Formula & Space group & System & Method & Remark & Result \\
\hline
B2 W0.5Mo0.5 & - & under biaxial strain of +1% in the (001) plane & GGA-PBEsol & - & lowest optical phonon frequency at Γ (imaginary shown as negative) 182.2 cm^-1 \\
hexagonal dihafnium sulfide & No. 194 & -0.8% strain applied along the [1-100] axis & GGA-PBEsol & doubtful & density of states within about 0.2 eV of the Fermi energy 0.463 states/eV per atom \\